Simulation summary

r2SCAN+rVV10 predicts that Zr$_4$C$_2$AsSe in P-6m2 has an average DOS within approximately ±0.2 eV of the Fermi level of 0.365 states/eV per atom.
r2SCAN+rVV10 gives AgZn$_5$ in Cmmm an average DOS within approximately ±0.2 eV of the Fermi level of 0.268 states/eV per atom.